Simulation summary

Formula; Case; Method; Result
loss of one H atom from adsorbed HCOOH to the Ir(211) surface, leaving HCOO* and H*, at a CO precoverage of 9.1 per nm²; simulation cell of 1.09 nm² in the surface plane; rev-vdW-DF2; "d(O–H) at the transition state for the bond being cleaved 1.45 Å; imaginary frequency of the transition state (magnitude, rigid slab) 665 cm⁻¹; net charge on the adsorbate at the saddle point (Bader partitioning) -0.26 e; ZPE difference between transition state and initial state -0.23 eV"
the reaction CH3OH* + Br* → CH3O* + HBr* on W(110); -; rev-vdW-DF2; "d(O–H) at the transition state for the bond being cleaved 2.71 Å; H···Br distance in the TS geometry (bond making) 1.50 Å; imaginary frequency of the transition state (magnitude, rigid slab) 26 cm⁻¹; net charge on the adsorbate at the saddle point (Bader partitioning) -0.71 e; ZPE difference between transition state and initial state -0.16 eV"